DFT results

Q: What does rSCAN give for WMn2In (P4/mmm) (remark: doubtful)?
A: The volume per atom is 16 Å³ per atom.

Task: estimate the PET-OMAD-S (machine-learned potential) result for LaAu4Pb3 (P4/mmm).
Answer: volume per atom 25 Å³ per atom

Task: estimate the mBEEF result for Nb3Cr2 (P4/mmm).
Answer: volume per atom 15 Å³ per atom

Q: What does DFT (r2SCAN) give for Ge5SSe2Te2 (R-3m) (at 1 GPa)?
A: The volume per atom is 23 Å³ per atom.

Q: What does MS-B86bl give for Sc2NiGa (P4/mmm)?
A: The volume per atom is 18 Å³ per atom.

Q: What does PET-OMat-S (machine-learned potential) give for Nb16CuPt (Cmmm)?
A: The volume per atom is 18 Å³ per atom.

Q: What does PET-MAD-S 1.6 (machine-learned potential) give for PbCdS2 (P3m1) (at 2 GPa)?
A: The volume per atom is 29 Å³ per atom.

Q: What does hybrid DFT (HSE06) give for Ni5Al7 (Amm2)?
A: The volume per atom is 13 Å³ per atom.